Computed values

Task: estimate the HSE06 on r2SCAN geometries result for an In atom (bonded to 5 O; 3.43 Å from the defect) at interstitial H (charge -1; as H on metal; nearest metals Zn at 1.6 Å, In at 1.9 Å, In at 3.0 Å, In at 3.4 Å and In at 3.5 Å) in amorphous 3:1:1 indium-gallium-zinc oxide (remark: such values missed their lab check, which had only other elements; a learned potential made the glass; usually not the lowest form at this charge).
Answer: ¹¹⁵In quadrupole coupling C_Q (eQV_zz/h) -276 MHz

Task: estimate the r²SCAN result for an In atom (bonded to 5 O at 2.05 to 2.34 Å) in a-InZnO (In:Zn = 5:1) (quenched, defect-free, sample ID 4) (remark: such values missed their lab check, which had only other elements; a learned potential made the glass).
Answer: ¹¹⁵In quadrupole coupling C_Q (eQV_zz/h) -351 MHz and ηQ 0.43

Q: What does r²SCAN give for an In atom (bonded to 5 O at 2.05 to 2.49 Å) in amorphous 2:1:3 indium-gallium-zinc oxide (quenched, defect-free, sample ID 3) (remark: such values missed their lab check, which had only other elements; a learned potential made the glass)?
A: The ¹¹⁵In quadrupole coupling C_Q (eQV_zz/h) is -177 MHz and the ηQ is 0.60.

Task: estimate the LAK on r2SCAN geometries result for an In atom (with a share of the trapped electrons; neighbours O at 2.17, 2.21, 2.22, 2.23 and 2.30 Å; nearest metal Ga at 2.84 Å; 1.88 Å from the defect) at an O vacancy (charge 0; the missing O was bonded to 1 In and 2 Ga; nearest metals Ga at 1.5 Å, In at 1.9 Å, Ga at 2.4 Å, Ga at 3.3 Å and Ga at 3.7 Å) in amorphous 2:3:1 indium-gallium-zinc oxide (remark: such values missed their lab check, which had only other elements; a learned potential made the glass; the sign means little, as η is near 1).
Answer: ¹¹⁵In quadrupole coupling C_Q (eQV_zz/h) -98 MHz and ηQ 0.99

Task: estimate the LAK on r2SCAN geometries result for an In atom (bonded to 6 O; 3.63 Å from the defect) at an O vacancy (charge +2; the missing O was bonded to 1 In and 2 Zn; nearest metals In at 2.2 Å, Zn at 2.7 Å, Zn at 2.8 Å, Zn at 2.8 Å and Zn at 3.0 Å) in amorphous 5:1:6 indium-gallium-zinc oxide (remark: such values missed their lab check, which had only other elements; a learned potential made the glass; includes a lasting rearrangement of the glass).
Answer: ¹¹⁵In quadrupole coupling C_Q (eQV_zz/h) 125 MHz

Task: estimate the r²SCAN result for an In atom (with a share of the trapped electrons; neighbours O at 2.12, 2.15, 2.22 and 2.25 Å; nearest metal Ga at 2.64 Å; 3.7 Å from the defect) at interstitial H (charge -1; as a hydroxyl; nearest metals Ga at 2.4 Å, Ga at 2.5 Å, Ga at 2.8 Å, In at 2.9 Å and In at 3.2 Å) in a-InGaO (In:Ga = 1:2) (remark: such values missed their lab check, which had only other elements; a learned potential made the glass; metals trap two of the electrons, and in HSE06 such forms are almost never as stable as charge +1; includes a lasting rearrangement of the glass).
Answer: ¹¹⁵In quadrupole coupling C_Q (eQV_zz/h) -254 MHz and ηQ 0.15

Task: estimate the LAK on r2SCAN geometries result for an In atom (neighbours O at 2.10, 2.12, 2.13, 2.13 and 2.20 Å; nearest metal Ga at 2.95 Å; 2.36 Å from the defect) at an O vacancy (charge +2; the missing O was bonded to 1 In and 2 Ga; nearest metals Ga at 1.9 Å, Ga at 2.1 Å, In at 2.4 Å, In at 3.4 Å and In at 3.6 Å) in amorphous In-Ga oxide (In:Ga = 1:1) (remark: such values missed their lab check, which had only other elements; a learned potential made the glass; the sign means little, as η is near 1).
Answer: ¹¹⁵In quadrupole coupling C_Q (eQV_zz/h) 202 MHz and ηQ 0.94

Task: estimate the HSE06 on r2SCAN geometries result for an In atom (bonded to 6 O; 3.38 Å from the defect) at an O vacancy (charge +2; the missing O was bonded to 3 Ga; nearest metals Ga at 1.6 Å, Ga at 2.3 Å, Ga at 3.0 Å, Ga at 3.2 Å and Ga at 3.3 Å) in amorphous In-Ga-Zn oxide (In:Ga:Zn = 1:4:1) (remark: such values missed their lab check, which had only other elements; a learned potential made the glass; includes a lasting rearrangement of the glass).
Answer: ¹¹⁵In quadrupole coupling C_Q (eQV_zz/h) 203 MHz

Task: estimate the LAK on r2SCAN geometries result for an In atom (bonded to 6 O; 3.52 Å from the defect) at an O vacancy with one H 3.2 Å away (charge -1; as H on metal; the missing O was bonded to 2 In, 1 Ga and 1 Zn; the metals nearest to the vacant site are Ga at 1.5 Å, In at 1.9 Å, In at 2.1 Å, Ga at 3.7 Å and In at 3.8 Å) in amorphous 4:1:1 indium-gallium-zinc oxide (remark: such values missed their lab check, which had only other elements; a learned potential made the glass; it may ionize in a larger cell; metals trap two of the electrons, and in HSE06 such forms are almost never as stable as charge +1; includes a lasting rearrangement of the glass).
Answer: ¹¹⁵In quadrupole coupling C_Q (eQV_zz/h) 94 MHz

Task: estimate the r²SCAN result for an In atom (bonded to 5 O and 1 H; to 5 O without the defect; 1.89 Å from the defect) at interstitial H (charge -1; as H on metal; nearest metals Zn at 1.8 Å, In at 1.9 Å, In at 2.3 Å, Zn at 2.8 Å and Zn at 3.2 Å) in a-InZnO (In:Zn = 1:2) (remark: such values missed their lab check, which had only other elements; a learned potential made the glass; usually not the lowest form at this charge; includes a lasting rearrangement of the glass).
Answer: ¹¹⁵In quadrupole coupling C_Q (eQV_zz/h) 242 MHz and ηQ 0.85

Q: What does r²SCAN give for an In atom (bonded to 5 O; 2.89 Å from the defect) at an O vacancy holding one H (charge +1; as H on metal; the missing O was bonded to 3 In and 1 Zn; nearest metals In at 2.3 Å, In at 2.4 Å, In at 2.4 Å, Zn at 2.7 Å and In at 2.9 Å) in a-InZnO (In:Zn = 2:1) (remark: such values missed their lab check, which had only other elements; a learned potential made the glass; the structure isn't a minimum in HSE06; includes a lasting rearrangement of the glass)?
A: The ¹¹⁵In quadrupole coupling C_Q (eQV_zz/h) is 171 MHz and the ηQ is 0.84.

Q: What does LAK on r2SCAN geometries give for an In atom (with a share of the trapped electrons; neighbours O at 2.08, 2.12 and 2.13 Å; nearest metal Ga at 2.65 Å; 2.03 Å from the defect) at an O vacancy holding one H (charge -1; as H on metal; the missing O was bonded to 1 In, 1 Ga and 1 Zn; nearest metals Ga at 1.5 Å, Zn at 1.9 Å, In at 2.0 Å, Zn at 3.4 Å and Zn at 3.7 Å) in amorphous 2:1:2 indium-gallium-zinc oxide (remark: such values missed their lab check, which had only other elements; a learned potential made the glass; it may ionize in a larger cell; metals trap two of the electrons, and in HSE06 such forms are almost never as stable as charge +1)?
A: The ¹¹⁵In quadrupole coupling C_Q (eQV_zz/h) is -329 MHz and the ηQ is 0.13.